crystal & space group & theory & result \\
\hline
Hf3RhIrCuAl3 & P-6 & r²SCAN & Hf 5d partial density of states at the Fermi level per eV per Hf atom 0.27; Rh 4d partial density of states at the Fermi level per eV per Rh atom 0.28; Ir 5d partial density of states at the Fermi level per eV per Ir atom 0.34; Cu 3d partial density of states at the Fermi level per eV per Cu atom 0.042; Al 3p partial density of states at the Fermi level per eV per Al atom 0.11 \\
Er$_{2}$Ni$_{3}$Si$_{5}$ & No. 72 & r²SCAN & R(450 nm) 48 %; R(550 nm) 48 %; R(633 nm) 48 %; R(650 nm) 49 % \\